Simulation summary

## CaFeCoC₂ (space group I4̄m2)
DFT (r2SCAN) results
plasma frequency: 3.70 eV
square root of the mean-square Fermi velocity: 3.86 ×10⁵ m/s
bulk resistivity × electron mean free path: 15.3 ×10⁻¹⁶ Ω m²
lowest free-carrier plasma energy: 3.18 eV
plasma frequency along the direction where it is highest: 3.94 eV
resistivity × MFP along the best axis: 13.8 ×10⁻¹⁶ Ω m²

## SrMgAg (space group P6̄2m)
DFT (r2SCAN) results
plasma frequency: 3.98 eV
square root of the mean-square Fermi velocity: 5.17 ×10⁵ m/s
bulk resistivity × electron mean free path: 18.0 ×10⁻¹⁶ Ω m²
lowest free-carrier plasma energy: 3.69 eV
plasma frequency along the direction where it is highest: 4.52 eV
resistivity × MFP along the best axis: 14.9 ×10⁻¹⁶ Ω m²

## Rb₂Cu₂CrTe₄ (space group C2/m)
r²SCAN+rVV10 results
plasma frequency: 2.10 eV
square root of the mean-square Fermi velocity: 4.15 ×10⁵ m/s
bulk resistivity × electron mean free path: 47.7 ×10⁻¹⁶ Ω m²
lowest free-carrier plasma energy: 0.17 eV
plasma frequency along the direction where it is highest: 2.85 eV
resistivity × MFP along the best axis: 28.1 ×10⁻¹⁶ Ω m²

## Ca₃ScSn₁₂ (space group P4/mmm)
DFT (r2SCAN) results
plasma frequency: 4.57 eV
square root of the mean-square Fermi velocity: 7.65 ×10⁵ m/s
bulk resistivity × electron mean free path: 19.5 ×10⁻¹⁶ Ω m²
lowest free-carrier plasma energy: 4.33 eV
plasma frequency along the direction where it is highest: 4.68 eV
resistivity × MFP along the best axis: 18.7 ×10⁻¹⁶ Ω m²

## Sc2RhGa (space group P4/mmm)
DFT (r2SCAN) results
plasma frequency: 5.00 eV
square root of the mean-square Fermi velocity: 5.84 ×10⁵ m/s
bulk resistivity × electron mean free path: 11.7 ×10⁻¹⁶ Ω m²
lowest free-carrier plasma energy: 4.99 eV
plasma frequency along the direction where it is highest: 5.00 eV
resistivity × MFP along the best axis: 11.6 ×10⁻¹⁶ Ω m²

## Fe2Pd8Pt (space group Immm)
DFT (r2SCAN) results
plasma frequency: 3.54 eV
square root of the mean-square Fermi velocity: 3.65 ×10⁵ m/s
bulk resistivity × electron mean free path: 18.4 ×10⁻¹⁶ Ω m²
lowest free-carrier plasma energy: 3.20 eV
plasma frequency along the direction where it is highest: 3.94 eV
resistivity × MFP along the best axis: 14.4 ×10⁻¹⁶ Ω m²

## MnNiRuGe (space group F4̄3m)
DFT (r2SCAN) results
plasma frequency: 4.64 eV
square root of the mean-square Fermi velocity: 6.36 ×10⁵ m/s
bulk resistivity × electron mean free path: 15.8 ×10⁻¹⁶ Ω m²
spin polarization P of the electric current: 100 %

## Li5Zr3S8 (space group R-3m)
DFT (r2SCAN) results
plasma frequency: 2.35 eV
square root of the mean-square Fermi velocity: 3.67 ×10⁵ m/s
bulk resistivity × electron mean free path: 34.3 ×10⁻¹⁶ Ω m²
lowest free-carrier plasma energy: 1.67 eV
plasma frequency along the direction where it is highest: 2.62 eV
resistivity × MFP along the best axis: 28.6 ×10⁻¹⁶ Ω m²

## Ba8Pd3Pt2 (space group C2/m)
DFT (r2SCAN) results
plasma frequency: 2.15 eV
square root of the mean-square Fermi velocity: 3.91 ×10⁵ m/s
bulk resistivity × electron mean free path: 44.3 ×10⁻¹⁶ Ω m²
lowest free-carrier plasma energy: 1.77 eV
plasma frequency along the direction where it is highest: 2.32 eV
resistivity × MFP along the best axis: 38.4 ×10⁻¹⁶ Ω m²

## Sr₃SbSe₄ (space group I4/mmm)
r²SCAN+rVV10 results
plasma frequency: 4.17 eV
square root of the mean-square Fermi velocity: 13.3 ×10⁵ m/s
bulk resistivity × electron mean free path: 37.5 ×10⁻¹⁶ Ω m²
lowest free-carrier plasma energy: 0.14 eV
plasma frequency along the direction where it is highest: 5.11 eV
resistivity × MFP along the best axis: 25.0 ×10⁻¹⁶ Ω m²

## SrMgZn₂Ga (space group Imm2)
DFT (r2SCAN) results
plasma frequency: 5.45 eV
square root of the mean-square Fermi velocity: 6.90 ×10⁵ m/s
bulk resistivity × electron mean free path: 12.2 ×10⁻¹⁶ Ω m²
lowest free-carrier plasma energy: 5.02 eV
plasma frequency along the direction where it is highest: 6.03 eV
resistivity × MFP along the best axis: 11.7 ×10⁻¹⁶ Ω m²

## La₅Ir₂ (space group C2/c)
DFT (r2SCAN) results
plasma frequency: 1.98 eV
square root of the mean-square Fermi velocity: 2.09 ×10⁵ m/s
bulk resistivity × electron mean free path: 28.2 ×10⁻¹⁶ Ω m²
lowest free-carrier plasma energy: 1.92 eV
plasma frequency along the direction where it is highest: 2.02 eV
resistivity × MFP along the best axis: 27.0 ×10⁻¹⁶ Ω m²

## CaRh2In (space group Fm-3m)
DFT (r2SCAN) results
plasma frequency: 5.03 eV
square root of the mean-square Fermi velocity: 6.03 ×10⁵ m/s
bulk resistivity × electron mean free path: 12.0 ×10⁻¹⁶ Ω m²

## Cs₂MgU₂Se₆ (space group C2/m)
r²SCAN+rVV10 results
plasma frequency: 0.51 eV
square root of the mean-square Fermi velocity: 1.24 ×10⁵ m/s
bulk resistivity × electron mean free path: 259 ×10⁻¹⁶ Ω m²
lowest free-carrier plasma energy: 0.06 eV
plasma frequency along the direction where it is highest: 0.85 eV
resistivity × MFP along the best axis: 93.6 ×10⁻¹⁶ Ω m²

## AgCuO₂ (space group C2/m)
DFT (r2SCAN) results
plasma frequency: 0.71 eV
square root of the mean-square Fermi velocity: 1.37 ×10⁵ m/s
bulk resistivity × electron mean free path: 148 ×10⁻¹⁶ Ω m²
lowest free-carrier plasma energy: 0.44 eV
plasma frequency along the direction where it is highest: 0.90 eV
resistivity × MFP along the best axis: 96.6 ×10⁻¹⁶ Ω m²

## CoAuSe₂ (space group P2₁/m)
DFT (r2SCAN) results
plasma frequency: 0.36 eV
square root of the mean-square Fermi velocity: 1.70 ×10⁵ m/s
bulk resistivity × electron mean free path: 699 ×10⁻¹⁶ Ω m²
lowest free-carrier plasma energy: 0.32 eV
plasma frequency along the direction where it is highest: 0.41 eV
resistivity × MFP along the best axis: 572 ×10⁻¹⁶ Ω m²

## Ta₇Mo (space group Pmmm)
DFT (r2SCAN) results
plasma frequency: 6.48 eV
square root of the mean-square Fermi velocity: 5.28 ×10⁵ m/s
bulk resistivity × electron mean free path: 6.61 ×10⁻¹⁶ Ω m²
lowest free-carrier plasma energy: 5.19 eV
plasma frequency along the direction where it is highest: 7.98 eV
resistivity × MFP along the best axis: 4.32 ×10⁻¹⁶ Ω m²

## Rb₂CaZn₃F₁₂ (space group R3̄m)
DFT (r2SCAN) results
plasma frequency: 1.31 eV
square root of the mean-square Fermi velocity: 1.97 ×10⁵ m/s
bulk resistivity × electron mean free path: 61.2 ×10⁻¹⁶ Ω m²
lowest free-carrier plasma energy: 0.45 eV
plasma frequency along the direction where it is highest: 1.58 eV
resistivity × MFP along the best axis: 43.0 ×10⁻¹⁶ Ω m²

## Ba₂GaSn₂ (space group Amm2)
DFT (r2SCAN) results
plasma frequency: 3.77 eV
square root of the mean-square Fermi velocity: 6.74 ×10⁵ m/s
bulk resistivity × electron mean free path: 24.7 ×10⁻¹⁶ Ω m²
lowest free-carrier plasma energy: 1.90 eV
plasma frequency along the direction where it is highest: 4.51 eV
resistivity × MFP along the best axis: 16.4 ×10⁻¹⁶ Ω m²

## LaPt₃As (space group P4/nmm)
DFT (r2SCAN) results
plasma frequency: 3.70 eV
square root of the mean-square Fermi velocity: 5.28 ×10⁵ m/s
bulk resistivity × electron mean free path: 19.7 ×10⁻¹⁶ Ω m²
lowest free-carrier plasma energy: 3.52 eV
plasma frequency along the direction where it is highest: 3.79 eV
resistivity × MFP along the best axis: 18.7 ×10⁻¹⁶ Ω m²

## Y2RuAu (space group Fm-3m)
DFT (r2SCAN) results
plasma frequency: 5.68 eV
square root of the mean-square Fermi velocity: 7.09 ×10⁵ m/s
bulk resistivity × electron mean free path: 11.3 ×10⁻¹⁶ Ω m²

## Ba₂AgZn₄Si₃ (space group P4̄m2)
DFT (r2SCAN) results
plasma frequency: 3.04 eV
square root of the mean-square Fermi velocity: 4.54 ×10⁵ m/s
bulk resistivity × electron mean free path: 32.8 ×10⁻¹⁶ Ω m²
lowest free-carrier plasma energy: 2.47 eV
plasma frequency along the direction where it is highest: 3.29 eV
resistivity × MFP along the best axis: 29.3 ×10⁻¹⁶ Ω m²

## TiNbSi (space group Pnma)
DFT (r2SCAN) results
plasma frequency: 3.03 eV
square root of the mean-square Fermi velocity: 2.97 ×10⁵ m/s
bulk resistivity × electron mean free path: 17.3 ×10⁻¹⁶ Ω m²
lowest free-carrier plasma energy: 2.48 eV
plasma frequency along the direction where it is highest: 3.66 eV
resistivity × MFP along the best axis: 12.1 ×10⁻¹⁶ Ω m²

## Mo₂AlGe₃ (space group P1)
DFT (r2SCAN) results
plasma frequency: 2.16 eV
square root of the mean-square Fermi velocity: 3.09 ×10⁵ m/s
bulk resistivity × electron mean free path: 35.5 ×10⁻¹⁶ Ω m²
lowest free-carrier plasma energy: 2.01 eV
plasma frequency along the direction where it is highest: 2.36 eV
resistivity × MFP along the best axis: 29.9 ×10⁻¹⁶ Ω m²

## τ-boride Ti₃Ni₂₀B₆
DFT (r2SCAN) results
plasma frequency: 2.51 eV
square root of the mean-square Fermi velocity: 1.78 ×10⁵ m/s
bulk resistivity × electron mean free path: 15.3 ×10⁻¹⁶ Ω m²

## Hf₂As₂TeS (space group Imm2)
DFT (r2SCAN) results
plasma frequency: 0.81 eV
square root of the mean-square Fermi velocity: 2.78 ×10⁵ m/s
bulk resistivity × electron mean free path: 242 ×10⁻¹⁶ Ω m²
lowest free-carrier plasma energy: 0.56 eV
plasma frequency along the direction where it is highest: 1.15 eV
resistivity × MFP along the best axis: 139 ×10⁻¹⁶ Ω m²

## La₃Rh₄P₄ (space group Immm)
DFT (r2SCAN) results
plasma frequency: 2.31 eV
square root of the mean-square Fermi velocity: 3.22 ×10⁵ m/s
bulk resistivity × electron mean free path: 33.5 ×10⁻¹⁶ Ω m²
lowest free-carrier plasma energy: 2.15 eV
plasma frequency along the direction where it is highest: 2.42 eV
resistivity × MFP along the best axis: 28.2 ×10⁻¹⁶ Ω m²

## LaScAl (space group P4/nmm)
DFT (r2SCAN) results
plasma frequency: 3.17 eV
square root of the mean-square Fermi velocity: 3.72 ×10⁵ m/s
bulk resistivity × electron mean free path: 20.4 ×10⁻¹⁶ Ω m²
lowest free-carrier plasma energy: 1.69 eV
plasma frequency along the direction where it is highest: 3.70 eV
resistivity × MFP along the best axis: 15.7 ×10⁻¹⁶ Ω m²

## Sc₄MgAgAl₂ (space group R3̄m)
DFT (r2SCAN) results
plasma frequency: 2.81 eV
square root of the mean-square Fermi velocity: 2.84 ×10⁵ m/s
bulk resistivity × electron mean free path: 19.2 ×10⁻¹⁶ Ω m²

## Y₄Ag₃Al (space group P4/mmm)
DFT (r2SCAN) results
plasma frequency: 3.65 eV
square root of the mean-square Fermi velocity: 4.34 ×10⁵ m/s
bulk resistivity × electron mean free path: 17.0 ×10⁻¹⁶ Ω m²
lowest free-carrier plasma energy: 3.18 eV
plasma frequency along the direction where it is highest: 3.86 eV
resistivity × MFP along the best axis: 15.8 ×10⁻¹⁶ Ω m²

## Ti₂Fe₂Zn (space group Immm)
DFT (r2SCAN) results
plasma frequency: 3.80 eV
square root of the mean-square Fermi velocity: 3.13 ×10⁵ m/s
bulk resistivity × electron mean free path: 11.8 ×10⁻¹⁶ Ω m²
lowest free-carrier plasma energy: 3.22 eV
plasma frequency along the direction where it is highest: 4.33 eV
resistivity × MFP along the best axis: 10.7 ×10⁻¹⁶ Ω m²

## Y₂Ni₁₆Al (space group R3m)
DFT (r2SCAN) results
plasma frequency: 2.88 eV
square root of the mean-square Fermi velocity: 1.95 ×10⁵ m/s
bulk resistivity × electron mean free path: 16.4 ×10⁻¹⁶ Ω m²
lowest free-carrier plasma energy: 2.68 eV
plasma frequency along the direction where it is highest: 2.97 eV
resistivity × MFP along the best axis: 15.5 ×10⁻¹⁶ Ω m²